Calculated properties

formula & symmetry & case & method & remark & result \\
\hline
SmPt4In & F-43m & (100) surface, a half-occupied layer of Sm termination above 2 Pt & r²SCAN & - & tensile surface stress τ averaged over in-plane directions 2.3 N/m \\
trigonal RhSF & P3m1, trigonal & O$_\text{F}$ & r2SCAN+rVV10 with HSE06 band edges & - & E(0/−) - E$_{VBM}$ 0.86 eV; E$_{CBM}$ - E(0/−) 1.19 eV \\
trigonal ordered MoSe$_{0.5}$S$_{1.5}$ & P3m1, trigonal & - & r2SCAN+rVV10 & - & theoretical E$_g$^dir 1.32 eV \\
SrTiPt2Al & I-4m2 & (001) surface, ending in half a plane of Sr over Pt & r²SCAN & - & E$_{surf}$ 1.17 J/m^2 \\
monoclinic ZrO2 & P21/c & N on O's site next to Ta on Zr's site & HSE06 & N_O–Ta_Zr(+6) may not be converged & E(6+/5+) - E$_{VBM}$ 0.46 eV; E$_{CBM}$ - E(6+/5+) 4.75 eV \\
hexagonal Sc$_6$RhTe$_2$ & P-62m, hexagonal & (10-10) surface plane, Sc-terminated, with Te beneath & r²SCAN & - & work function φ 3.17 eV \\
rhombohedral MgNi$_4$O$_8$ & R-3m, rhombohedral & (01-12) surface plane, O-terminated, with Ni$_2$O$_2$ beneath, from the bulk band edges & r2SCAN+U & - & CBM depth below vacuum 5.93 eV \\
orthorhombic SrGaH$_5$ & Pnma, orthorhombic & (001) surface plane, terminated by H (out of GaH$_3$), with GaH$_2$ (out of GaH$_3$) and 2 H beneath, from the bulk band edges & r²SCAN & - & ionization potential 6.35 eV \\
rutile SnO2 & P42/mnm & Al on Sn's site next to Ga on Sn's site & PBE0 & the host may rearrange around Al_Sn–Ga_Sn(0) & metastable E(0/−) - E$_{VBM}$ 1.16 eV \\
tetragonal Y$_3$HfRh$_4$ & P4/mmm, tetragonal & (001) surface plane, terminated by half a plane of Y, with Rh beneath & r²SCAN & - & work function φ 2.22 eV \\
Mg2NbN3 & C2/c & Nb on Mg's site & r2SCAN with HSE06 band edges & further charges may be stable & emission bandwidth at 300 K for hole capture by a center of charge +2 0.43 eV \\
SrAl4O7 & C2/c & Sr vacancy & r2SCAN with HSE06 band edges & further charges may be stable & unpaired-spin count for q = -1 1; unpaired-spin count for q = -2 0.00 \\